Simulation summary

Calculations on RbHg2ScTe4 [I222] (+1.5% shear strain between [010] and [100]) with HLE16 yield a reciprocal of the direction-averaged inverse hole effective mass of 2.470 m_e. Calculations on SnTeS₄ [P2/m] ([100]–[010] shear strain: +1.5%) with rev-vdW-DF2 (remark: doubtful) yield a reciprocal of the direction-averaged inverse hole effective mass of 0.517 m_e. Calculations on NaSrSb [P6₃/mmc] with DFT-PBEsol yield a softest optical mode frequency at q = 0 (negative if unstable) of 67.60 cm-1. With DFT (r2SCAN), we obtain for Ag₂Cu₃PdSn₂ [Pm] a mass density of 9.687 g/cm³, an average nearest-neighbour interatomic distance of 2.718 angstrom, a cell parameter a of 4.850 angstrom, a b-axis lattice constant of 4.515 angstrom, a cell parameter along the c axis of 5.873 angstrom and a lattice parameter β (conventional cell) of 90.09 °. With DFT-PBEsol, we obtain for PbCu2SiTe4 [I222] (on the lattice of BaCu2SiTe4) a 50th-percentile optical transition energy of 2.198 eV. Calculations on Pd2AuAgSn4 [P-3m1] (+1% uniaxial strain along [0001]) with HSE12 (remark: doubtful) yield a strain energy Es of 0.773 meV/atom. Calculations on Au₂PdIn [I4/mmm] with hybrid DFT (HSE06) yield an average DOS within approximately ±0.2 eV of the Fermi level of 0.291 states/eV per atom, a Fermi-surface average of vF of 12.43 10⁵ m/s, a GH of 23.80 GPa, a polycrystalline Young's modulus (Hill) of 67.34 GPa, a C11 of 164.4 GPa and a C12 of 151.3 GPa. With vdW-DF2, we obtain for ScCu₂Co [P4/mmm] a formation enthalpy of -0.2 eV atom⁻¹.